Calculated properties

Q: What does RPBE//r²SCAN+rVV10 give for the ligand transfer F* + In(CH3)3 → CH3* + InF(CH3)2, which hands CH3 to a top Zr atom (originally bonded to 6 F) on β-ZrF₄ (100) surface (A = 1.54 nm² per surface cell) (remark: r2SCAN+rVV10 missed its lab check on barriers; a lower path may exist)?
A: The activation energy E_a, referenced to the adsorbed state is 0.61 eV, the transition-state energy relative to the separated reactants is 0.74 eV and the transition-state energy relative to the adsorbed products is 0.10 eV.

Q: What does HSE06-D3(BJ)//r²SCAN+rVV10 give for the etch step (*CH2)SiF3 + HF(g) + H2O(g) → *CH3 + H2O(g) + SiF4(g) (HF breaking the last Si-C back bond, with H2O as the proton's relay) on (101) surface of α-cristobalite SiO₂ with a single-silanol density of 4.9 nm⁻² (1.63 nm² slab model)?
A: The theoretical band gap of the thin slab before the reaction step, including surface states is 7.75 eV, the slab HOMO energy vs. vacuum before the reaction step is -9.18 eV, the lowest unoccupied level of the slab relative to the vacuum level before reaction is -1.43 eV, the theoretical band gap of the thin slab at the transition state, including surface states is 7.62 eV, the theoretical gap between the highest occupied and lowest unoccupied levels of the thin slab, surface states included, after the step and loss of any gaseous product is 7.57 eV and the E_HOMO of the reacted slab (E_vac = 0, any gas product removed) is -8.84 eV.

Q: What does LDA + Kubo-Greenwood on PBEsol geometries give for random substitution of scandium by molybdenum in Al₃Sc (Pm3̄m, #221) (concentration 12% on the scandium sublattice, 2.9 per 100 sites overall, frozen ions, orientationally averaged)?
A: The residual resistivity ρ_0 is 37.9 uOhm cm and the residual resistivity per unit defect concentration is 13 μΩ cm per % of sites.

Q: What does HSE06 give for a palladium dopant on a gallium site (Pd_Ga) in CuAu-type InGaAs₂ (total magnetic moment 0 μB for q = +1 and 1 μB for q = 0)?
A: The generalised configuration coordinate offset ΔQ between the +1 and 0 charge states is 1.37 amu^½ Å and the largest atomic displacement between the +1 and 0 charge states is 0.05 Å.

Task: estimate the HSE06 on r²SCAN geometries result for an O atom (bonded to 3 In and 1 Ga; 3.98 Å from the defect) at interstitial H (charge +1; as a hydroxyl; nearest metals In at 2.5 Å, In at 2.5 Å, In at 2.7 Å, Zn at 3.0 Å and In at 3.3 Å) in amorphous phase of In-Ga-Zn-O with 2:1:2 cation stoichiometry (remark: such values missed their lab check; a learned potential made the glass).
Answer: nuclear quadrupole coupling constant C_Q of ¹⁷O 4.64 MHz

Task: estimate the HSE06 result for a rhodium dopant on a gallium site (Rh_Ga) in InGaZnO₄ (P2/m, #10) (Ga and Zn ordered in rows, charge 0, spin 1, about Cs symmetry, nucleus: O with 1 Rh at 2.01 Å and 3 In at 2.21 to 2.24 Å, 2.01 Å from the atom with the most spin).
Answer: principal component of A(¹⁷O) with the smallest absolute value -2.24 MHz, oxygen-17 hyperfine interaction tensor eigenvalue with the middle absolute value 2.54 MHz, ¹⁷O principal hyperfine coupling constant (largest in magnitude) -3.04 MHz and core contribution to the ¹⁷O Fermi contact term 0.03 MHz

Task: estimate the ωB97M-V//r²SCAN+rVV10 result for Hf(NMe2)4 adsorbed on Ge(110), with one H on each top Ge atom (associative (non-dissociative) adsorption at 0.74 nm⁻²) (remark: not checked against measurements).
Answer: E_slab+ads − E_slab − E_ads,free -0.68 eV

Task: estimate the PBEsol on HSE06 geometries result for a germanium dopant on an yttrium site next to an oxygen vacancy defect (Ge_Y–v_O) in cubic Y₂O₃ (charge 0, spin 1/2, on the Y site with 6 O at a mean 2.28 Å, about C1 symmetry, nucleus: O with 3 Y at 2.14 to 2.23 Å, 3.0 Å from the atom with the most spin) (remark: this charge is never the stable one).
Answer: ¹⁷O Fermi contact term -24.6 MHz, anisotropic part b of the ¹⁷O hyperfine interaction (A∥ = a_iso + 2b) -5.34 MHz, e²qQ/h for ¹⁷O -1.66 MHz and Voronoi spin population of the atom 0.049 electrons

Task: estimate the ωB97X-D3(BJ) result for the gas-phase ligand exchange RuOF4 + Zn(C2H5)2 → RuO(C2H5)F3 + Zn(C2H5)F.
Answer: d(Ru-F) for the reacting bond of reactant 1 1.83 Å, Mayer bond order of the first reactant's reacting ruthenium–fluorine bond 0.83, atomic charge of Ru in the first reactant from Hirshfeld population analysis 1.00 e, R_Zn–C (reacting bond in reactant 2) 1.96 Å, Mayer bond order (MBO) of the reactive Zn–C bond in the second reactant 0.97 and Hirshfeld charge of the zinc atom in the second reactant 0.48 e

Q: What does G0W0@ωB97X-D3(BJ)//ωB97X-D3(BJ) give for gaseous BF2(NH3) (name: amminedifluoroboron) (remark: not checked against measurements)?
A: The vertical ionization energy from occupied level 7 (counted from the HOMO, degenerate levels as one) is 16.7 eV, the vertical ionization energy from occupied level 8 (counted from the HOMO, degenerate levels as one) is 17.0 eV, the vertical ionization energy from occupied level 9 (counted from the HOMO, degenerate levels as one) is 18.9 eV, the vertical ionization energy from occupied level 10 (counted from the HOMO, degenerate levels as one) is 19.5 eV, the vertical ionization energy from occupied level 11 (counted from the HOMO, degenerate levels as one) is 30.7 eV and the vertical ionization energy from occupied level 12 (counted from the HOMO, degenerate levels as one) is 36.3 eV.

Q: What does PBE0-D3(BJ) give for the gas-phase reaction LaCp2F → LaCp2 + F (remark: not checked against measurements)?
A: The ΔrS(298 K, 1 bar) is 127 J/(mol K).

Task: estimate the HSE06 result for a magnesium dopant on a silicon site next to antisite silicon on the nitrogen sublattice (Mg_Si–Si_N) in β-Si₃N₄ (N site type: 3 × Si at mean 1.73 Å, spin polarization 1 μB at q = +2 and 0 μB at q = +1, metastable minimum used for q = +2) (remark: such values missed their lab check).
Answer: E(q = +2, R_eq of q = +1) − E(q = +2, R_eq of q = +2) 1.11 eV, Huang-Rhys parameter for charge state +2, from the relaxed geometry of charge state +1 18, effective phonon energy ħΩ in charge state +2, along the +2/+1 configuration coordinate 54 meV, E(q = +1, R_eq of q = +2) − E(q = +1, R_eq of q = +1) 1.24 eV, Huang-Rhys parameter for charge state +1, from the relaxed geometry of charge state +2 22 and effective phonon energy ħΩ in charge state +1, along the +2/+1 configuration coordinate 51 meV

Q: What does r²SCAN-D4/SMD//B3LYP-D4 give for the H₃O⁺-assisted cleavage of the Si–N bond of Si(OH)₃-NHSi(OH)₃ (a Si3N4 model cluster) by H₃PO₄ in water (3 additional explicit water molecules, 1 M preassociated etchant, associative pathway) (remark: this method missed its lab check; the change with temperature is unreliable; ωB97M-V's Si-N barriers are far below those from measured etch rates)?
A: The base-10 logarithm of the per-bond Eyring rate in s⁻¹ at 80 °C and a pre-associated etchant concentration of 1 mol L⁻¹ is 4.8 and the base-10 logarithm of the per-bond Eyring rate in s⁻¹ at 160 °C and a pre-associated etchant concentration of 1 mol L⁻¹ is 3.9.

Q: What does HSE06 on r²SCAN+rVV10 geometries give for layered hexagonal (held flat) Al0.75Sc0.25N with P on 2.08% of the anion sites (stress-free, one quasi-random Al36Sc12PN47 cell) (remark: this method missed its lab check)?
A: The theoretical band gap (counting any defect levels) is 2.65 eV.

Q: What does HSE06 give for near-interface C_O plus H in an a-SiO₂/a-InGaZnO₄ stack (a-InGaZnO₄ side of interface 2, d = 6.7 Å) (remark: one site in one model; shallow levels aren't counted; the passivant doesn't stay bonded at the defect; a nearby site is lower; a lower state of another sort isn't counted; includes a wider rearrangement of the stack; its depth differs with its charge)?
A: The stable defect charge from VBM to CBM of amorphous InGaZnO₄ is 7 e.

Q: What does r²SCAN+rVV10 give for aniline adsorbed on hydroxylated α-Al2O3(1-102), with 4.1 terminal OH and 4.1 bridging OH per nm² (coverage 0.82 per nm², intact)?
A: The Bader net charge on the adsorbed molecule or its fragments is 0.00 e and the shift in the local vacuum level above the surface upon adsorption is -0.33 eV.

Q: What does harmonic transition-state theory on optB88-vdW//rev-vdW-DF2 give for the reaction SiO* → O* + Si* on Si-terminated Mo3Si(110) precovered with 17.7 Si per nm² (lateral cell area: 1.35 nm²) (remark: the same calculation in rev-vdW-DF2 missed its lab check on clean surfaces' barriers; the barrier may be too high, as the path starts above the reactants' lowest state; the search may have missed a lower arrangement of the layer)?
A: The base-10 logarithm of the reactive sticking coefficient at 300 °C is 0.0.

Q: What does PBEsol on HSE06 geometries give for a chlorine dopant on a carbon site next to a nitrogen interstitial defect (Cl_C–Nᵢ) in 4H-SiC (4H polytype, charge -1, spin 1/2, on the hexagonal site of C, about Cs symmetry, nucleus: Si with 3 C at 1.90 Å, 1 Cl at 1.94 Å and 3 Si at 2.51 Å, with the most spin) (remark: the isotropic part lacks core polarization)?
A: The isotropic hyperfine constant a(²⁹Si) is -332 MHz and the ²⁹Si dipolar hyperfine coupling T (A∥ = a_iso + 2T) is -22.0 MHz.

Task: estimate the r²SCAN+rVV10//rev-vdW-DF2 result for *MoOCl₃ → *MoOCl₂ + *Cl on NH*-precovered Mo(110), 10.7 NH* nm⁻² (lateral cell area: 1.12 nm²) (remark: the same calculation in rev-vdW-DF2 missed its lab check on clean surfaces' barriers; the layer rearranges into a higher form than its reference, and a lower one may exist; it may split as it lands).
Answer: E_a from the adsorbed reactant 0.37 eV

Q: What does B2GP-PLYP-D3(BJ)//ωB97X-D3(BJ) give for gaseous CrO2F (name: fluorodioxochromium) (remark: not checked against measurements; the double hybrid and the other functionals disagree; spin-contaminated; this method's vertical and adiabatic electronic energies are in an impossible order, so at least one is poor)?
A: The adiabatic electron affinity E_ea is 4.66 eV.

Task: estimate the rev-vdW-DF2 result for CH₃CH(CH₂)CH₃* → CH₃C(CH₂)CH₃* + H* on the Al-terminated NiAl(100) surface (remark: this method missed its lab check; the barrier may be too low, as DFT didn't follow the whole path).
Answer: E_a from the adsorbed reactant 0.74 eV

Task: estimate the PBEsol result for the [010] step on the (100) surface of Ni (Fm3̄m, #225) (vicinal (701), 12.1 Å terraces, step height 1 ML, no reconstruction, Ni site with CN = 11 for r_cut = 2.94 Å).
Answer: atomic shift from the bulk-truncated position perpendicular to the vicinal plane (positive toward the vacuum) 0.04 Å, mean bond strain with respect to the bulk crystal -0.5 %, centre of gravity of the occupied d states referenced to the Fermi energy -2.04 eV and atomic magnetic moment 0.65 μ_B

Task: estimate the r²SCAN+rVV10//rev-vdW-DF2 result for the reaction SiCl3N(C(CH3)(NCH3))(CH3)* → Me-amd* + SiCl3* on Sc/Si-terminated ScSi(010) (axes c < a < b) (Me-amd: N,N'-dimethylacetamidinate) (remark: the same calculation in rev-vdW-DF2 missed its lab check; only an estimate, as no saddle converged; a reactant or product has no intact minimum).
Answer: transition-state level on the energy profile, with the gas-phase reactant as zero -1.46 eV

Q: What does PBEsol on r²SCAN geometries give for a palladium dopant on a nitrogen site (Pd_N) in Nb₂N (P3̄1m, #162) (most favorable crystallographically distinct site, rich conditions limited only by the pure elements or spontaneous vacancies, no other intermetallics or compounds included) (remark: not checked against measurements)?
A: The solution energy of Pd under Nb-rich conditions, relative to bulk Pd is 4.25 eV and the solution energy of Pd under N-rich conditions, relative to bulk Pd is 7.46 eV.

Q: What does rev-vdW-DF2//r²SCAN+rVV10 give for the removal of one surface atom as SiF4(g) on F-saturated Si(111) (one F bonded to each top Si atom) after 10.4 F per nm² has been adsorbed (A = 1.15 nm² per surface cell) (remark: not checked against measurements; a rebuilt layer, which a real surface needn't reach; an upper bound)?
A: The removal energy at the easiest site found, with any ligands taken from the surface is 0.58 eV.

Task: estimate the LAK on r²SCAN geometries result for an O atom (bonded to 3 Ga and 1 Zn; to 2 Ga and 1 Zn without the defect; 2.44 Å from the defect) at an O vacancy holding two H (charge 0; as two H on metals; the missing O was bonded to 2 Ga and 1 Zn; nearest metals Ga at 1.8 Å, Ga at 1.9 Å, Zn at 2.4 Å, Zn at 2.6 Å and Ga at 3.4 Å) in amorphous Ga-Zn-O with Ga:Zn = 1:1 (remark: such values missed their lab check; a learned potential made the glass; includes a lasting rearrangement of the glass).
Answer: nuclear quadrupole coupling constant C_Q of ¹⁷O 2.56 MHz

Q: What does HISS + one-dimensional multiphonon theory with HSE06 coupling give for an arsenic dopant on a gallium site (As_Ga) in monoclinic Ga₂O₃ (Ga sublattice position coordinated by 4 O atoms, mean separation 1.84 Å, total spin magnetization 0 μB (charge state +2), 1 μB (charge state +1)) (remark: one charge is never the lowest (negative U); from an extrapolated curve; other routes probably dominate; such values missed their lab check badly, and real capture can be far faster)?
A: The electron-capture cross section of the +2 charge state at 300 K, direct multiphonon process is 2.3e-15 cm².

Q: What does r²SCAN + T-matrix and Boltzmann transport give for a magnesium dopant on a tin site (Mg_Sn) in rutile SnO₂ (P4₂/mnm, #136) (q = -1, spin 1/2, defects at 1×10²⁶ m⁻³, phonon-electron scattering omitted, mean over crystal directions) (remark: this method missed its lab check on dopants that give free carriers; the defect's scattering is probably a little low; leaves out scattering by the defect's spin or reorientation; the change in the bonds probably reaches beyond the atoms calculated; sensitive to a small gap between the defect's levels)?
A: The κ_L (300 K, defect IFC perturbation only) is 30.9 W/mK.

Q: What does HSE06 give for an oxygen vacancy defect next to an oxygen vacancy defect (v_O–v_O) in baddeleyite-type HfO₂ (3-fold Hf-coordinated O site (mean distance 2.08 Å) and 3-fold Hf-coordinated O site (mean distance 2.08 Å), total magnetic moment 1 μB for q = +3 and 0 μB for q = +2) (remark: the pair isn't bound at some charges)?
A: The trap level E_t − E_v (3+/2+) is 3.32 eV and the trap depth E_c − E_t (3+/2+) is 2.40 eV.

Task: estimate the r2SCAN result for interstitial H near the interface of SiO2 on the polar faces of GaN (1.2 Å into the GaN from interface 1, the Ga face, (0001), of GaN against SiO2, bonded to 1 N at charge +1, bonded to 1 Ga at charge -1) (remark: one site in one model; its depth differs with its charge; the same calculation in HSE06 missed its lab check).
Answer: trap energy E_T − E_V for the +1/-1 transition, with respect to the GaN valence band 1.20 eV

Q: What does r²SCAN on r²SCAN+rVV10 geometries give for a C atom (bonded to H, 2 C and Co; C-C 1.40 to 1.44 Å, C-Co 2.15 Å; one of 4 alike) of intact adsorbed CoCp2 on bare Ir(111) (coverage 0.98 per nm²) (remark: partly dissociated, with a bond stretched by over 18%; may be in another magnetic state)?
A: The Q_Bader of C (ground state) is -0.21 e, the QTAIM charge of C in the presence of the core hole, including the hole's charge is -1.25 e, the change in adsorbate Bader electron population from the ground state to the core-hole state (overestimates electron transfer) is 0.81 and the spread of initial-state C 1s binding-energy shifts over like sites (maximum minus minimum) is 0.12 eV.

Task: estimate the r2SCAN result for a vacancy of Zr next to interstitial H in ZrSiO4 (I41/amd) (charge -1, C1 symmetry, local vibrational mode: the 3rd highest of 3, in a phonon gap) (remark: may lie within the host's longitudinal optical band).
Answer: squared amplitude of the normalized mass-weighted eigenvector on one O atom at a distance of 1.49 Å from the defect O 0.38, fractional contribution to the mode kinetic energy from a Si atom in the neighbourhood of the defect 0.28 and mode kinetic energy fraction on the defect O 0.18